Calculated properties

| crystal | system | method | remark | result |
|---|---|---|---|---|
| second intermediate in the aqueous cleavage of the Si-O bond of Si(OSi(OH)3)2(OH)-OSi(OH)3 (a cluster model of SiO2) by H3PO4 | 3 further explicit waters, etchant at 1 mol/L, associative path; at this point: adduct | ωB97M-V/SMD//B3LYP-D4 | - | Wiberg bond index (WBI) for the Si-O bond to the departing group 0.32; partial charge on the central Si from IAO population analysis 1.90 e; IAO charge q(O) of the leaving atom -0.85 e |
| intermediate in the aqueous cleavage of the Si-O bond of Si(OH)-O at a corner of the cube Si8O12, whose other corners bear H (a cluster model of SiO2) by HF | 3 further explicit waters, etchant at 1 mol/L, associative path; at this point: adduct | ωB97M-V/SMD//B3LYP-D4 | - | Wiberg bond index (WBI) for the Si-O bond to the departing group 0.55; WBI(Si–F, new bond) 0.49 |
| intermediate in the aqueous cleavage of the Si-O bond of Si(OSiH3)(OH)F-OSiH3 (a cluster model of SiO2) by OH⁻ with N(CH3)4⁺ | 3 further explicit waters, etchant at 1 mol/L, its parts already together, associative path; at this point: adduct | ωB97M-V/SMD//B3LYP-D4 | - | Wiberg bond index (WBI) for the Si-O bond to the departing group 0.54; partial charge on the central Si from IAO population analysis 1.89 e; IAO charge q(O) of the leaving atom -1.01 e |
| the intermediate in the aqueous cleavage of the Si-O bond of Si(CH3)(OH)2-OSiH3 (a cluster model of a low-k organosilicate) by HF2⁻ | no further explicit waters, etchant at 1 mol/L, associative path; at this point: adduct | ωB97M-V/SMD//B3LYP-D4 | - | Wiberg bond index (WBI) for the Si-O bond to the departing group 0.66; partial charge on the central Si from IAO population analysis 1.82 e; IAO charge q(O) of the leaving atom -1.03 e; WBI(Si–F, new bond) 0.44 |
| third transition state in the aqueous cleavage of the Si-O bond of SiF3-OSn(OH)3 (a cluster model of a silicate of Sn) by H3PO4 | 3 further explicit waters, etchant at 1 mol/L, associative path; at this point: Si-O forms | ωB97M-V/SMD//B3LYP-D4 | - | Wiberg bond index (WBI) for the Si-O bond to the departing group 0.51; partial charge on the central Si from IAO population analysis 2.02 e; IAO charge q(O) of the leaving atom -0.83 e; forming-bond Si–O Wiberg index 0.04 |
| TS1 for Si–O bond cleavage in Si(OH)F2-OSiH3 (SiO2 cluster model) by aqueous OH⁻ | 4 further explicit waters, etchant at 1 mol/L, associative path; at this point: Si-O forms and H transfer | ωB97M-V/SMD//B3LYP-D4 | - | Wiberg bond index (WBI) for the Si-O bond to the departing group 0.66; partial charge on the central Si from IAO population analysis 1.93 e; IAO charge q(O) of the leaving atom -1.03 e; forming-bond Si–O Wiberg index 0.35 |
| fourth transition state in the aqueous cleavage of the Si-O bond of Si(OSiH3)F2-OSiH3 (a cluster model of SiO2) by HF2⁻ | 4 further explicit waters, etchant at 1 mol/L, associative path; at this point: Si-O breaks | ωB97M-V/SMD//B3LYP-D4 | - | Wiberg bond index (WBI) for the Si-O bond to the departing group 0.11; partial charge on the central Si from IAO population analysis 2.00 e; IAO charge q(O) of the leaving atom -0.87 e |
| the first transition state in the aqueous cleavage of the Si-O bond of Si(OH)3-OGe(OH)3 (a cluster model of SiGe's oxide) by H3PO4 with H3O⁺ | 3 further explicit waters, etchant at 1 mol/L, its parts already together, associative path; at this point: Si-O forms | ωB97M-V/SMD//B3LYP-D4 | - | Wiberg bond index (WBI) for the Si-O bond to the departing group 0.70; partial charge on the central Si from IAO population analysis 1.89 e; IAO charge q(O) of the leaving atom -0.97 e; forming-bond Si–O Wiberg index 0.25 |
| second transition state in the aqueous cleavage of the Si-O bond of SiF2-O in the ring SiF2O(SiH2O)3 (a cluster model of SiO2) by H3PO4 | 3 further explicit waters, etchant at 1 mol/L, associative path; at this point: H transfer | ωB97M-V/SMD//B3LYP-D4 | a structure keeps a stray imaginary mode | Wiberg bond index (WBI) for the Si-O bond to the departing group 0.45; partial charge on the central Si from IAO population analysis 1.98 e; IAO charge q(O) of the leaving atom -0.90 e |
| Si(OSiH3)3-OSiH3 cluster model of SiO2 at the second transition state of silicon–oxygen bond scission by H2PO4⁻ in aqueous medium | 3 further explicit waters, etchant at 1 mol/L, associative path; at this point: Si-O breaks and H transfer | ωB97M-V/SMD//B3LYP-D4 | - | Wiberg bond index (WBI) for the Si-O bond to the departing group 0.42; partial charge on the central Si from IAO population analysis 1.85 e; IAO charge q(O) of the leaving atom -0.89 e |
| first activated complex formed as H3PO4 splits the silicon–oxygen bond of SiF3-OSiH3 (a cluster mimicking SiO2) in aqueous solution | 4 further explicit waters, etchant at 1 mol/L, associative path; at this point: Si-O forms | ωB97M-V/SMD//B3LYP-D4 | - | Wiberg bond index (WBI) for the Si-O bond to the departing group 0.77; partial charge on the central Si from IAO population analysis 2.06 e; IAO charge q(O) of the leaving atom -1.01 e; forming-bond Si–O Wiberg index 0.22 |
| second transition state in the aqueous cleavage of the Si-O bond of Si(OSiH3)2(SiH3)-OSiH3 (a cluster model of silicon's native oxide) by H3PO4 | 3 further explicit waters, etchant at 1 mol/L, associative path; at this point: Si-O breaks and H transfer | ωB97M-V/SMD//B3LYP-D4 | - | Wiberg bond index (WBI) for the Si-O bond to the departing group 0.43; partial charge on the central Si from IAO population analysis 1.47 e; IAO charge q(O) of the leaving atom -0.92 e |
| the second intermediate in the aqueous cleavage of the Si-O bond of Si(OSiH3)(OH)F-OSiH3 (a cluster model of SiO2) by H3PO4 with H3O⁺ | 3 further explicit waters, etchant at 1 mol/L, its parts already together, associative path; at this point: adduct | ωB97M-V/SMD//B3LYP-D4 | - | Wiberg bond index (WBI) for the Si-O bond to the departing group 0.33; partial charge on the central Si from IAO population analysis 1.94 e; IAO charge q(O) of the leaving atom -0.83 e |
| first transition state in the aqueous cleavage of the Si-O bond of Si(OH)3-OC(O)CH3 (a cluster model of deposited SiO2) by water | 3 further explicit waters, in pure water, associative path; at this point: Si-O forms | ωB97M-V/SMD//B3LYP-D4 | - | Wiberg bond index (WBI) for the Si-O bond to the departing group 0.54; partial charge on the central Si from IAO population analysis 1.90 e; IAO charge q(O) of the leaving atom -0.67 e; forming-bond Si–O Wiberg index 0.23 |
| fourth transition state in the aqueous cleavage of the Si-O bond of SiF3-OHf(OH)3 (a cluster model of a silicate of Hf) by HF2⁻ | 3 further explicit waters, etchant at 1 mol/L, associative path; at this point: Si-O breaks | ωB97M-V/SMD//B3LYP-D4 | - | Wiberg bond index (WBI) for the Si-O bond to the departing group 0.03; partial charge on the central Si from IAO population analysis 2.09 e; IAO charge q(O) of the leaving atom -0.87 e |
| first transition state in the aqueous cleavage of the Si-O bond of SiF-O at a corner of the prism Si6O9, on the edge between its two triangles, whose other corners bear H (a cluster model of SiO2) by water | 3 further explicit waters, in pure water, associative path; at this point: Si-O forms | ωB97M-V/SMD//B3LYP-D4 | - | Wiberg bond index (WBI) for the Si-O bond to the departing group 0.70; partial charge on the central Si from IAO population analysis 1.96 e; IAO charge q(O) of the leaving atom -1.00 e; forming-bond Si–O Wiberg index 0.21 |
| second transition state in the aqueous cleavage of the Si-O bond of Si-OH at a corner of the cube Si8O12, whose other corners bear H (a cluster model of SiO2) by water (helped by H3PO4) | 3 further explicit waters, etchant at 1 mol/L, associative path; at this point: Si-O breaks | ωB97M-V/SMD//B3LYP-D4 | - | Wiberg bond index (WBI) for the Si-O bond to the departing group 0.21; partial charge on the central Si from IAO population analysis 1.91 e; IAO charge q(O) of the leaving atom -0.75 e |
| aqueous species SiH(GeH3)2–OH | reactant state, dash marks the bond to be attacked | ωB97M-V/SMD//B3LYP-D4 | - | Wiberg bond index (WBI) for the Si-O bond to the departing group 0.74; partial charge on the central Si from IAO population analysis 0.78 e; IAO charge q(O) of the leaving atom -0.91 e; HOMO energy level (E_HOMO) -9.087 eV; LUMO energy level (E_LUMO, potentially a diffuse state) 0.900 eV |
| Si(OSiH3)F2-OSiH3 (SiO2 cluster model) + H2O at TS1 of aqueous Si-O bond cleavage | 2 further explicit waters, in pure water, associative path; at this point: Si-O forms | ωB97M-V/SMD//B3LYP-D4 | - | Wiberg bond index (WBI) for the Si-O bond to the departing group 0.73; partial charge on the central Si from IAO population analysis 2.01 e; IAO charge q(O) of the leaving atom -1.01 e; forming-bond Si–O Wiberg index 0.21 |
| second transition state in the aqueous cleavage of the Si-O bond of SiH2(SiH3)-OH (a cluster model of silicon) by OH⁻ | 3 further explicit waters, etchant at 1 mol/L, associative path; at this point: Si-O breaks | ωB97M-V/SMD//B3LYP-D4 | - | Wiberg bond index (WBI) for the Si-O bond to the departing group 0.16; partial charge on the central Si from IAO population analysis 0.87 e; IAO charge q(O) of the leaving atom -0.91 e |
| second transition state in the aqueous cleavage of the Si-O bond of Si(OH)2-O in the ring Si(OH)2O(SiH2O)3 (a cluster model of SiO2) by HF | 3 further explicit waters, etchant at 1 mol/L, associative path; at this point: H transfer | ωB97M-V/SMD//B3LYP-D4 | - | Wiberg bond index (WBI) for the Si-O bond to the departing group 0.65; IAO charge q(O) of the leaving atom -1.01 e |
| intermediate in the aqueous cleavage of the Si-O bond of Si(CH3)(OH)2-OSiH3 (a cluster model of a low-k organosilicate) by acid hydrolysis with H3O⁺ | 2 further explicit waters, etchant at 1 mol/L, associative path; at this point: adduct | ωB97M-V/SMD//B3LYP-D4 | - | Wiberg bond index (WBI) for the Si-O bond to the departing group 0.38; partial charge on the central Si from IAO population analysis 1.80 e; IAO charge q(O) of the leaving atom -0.84 e |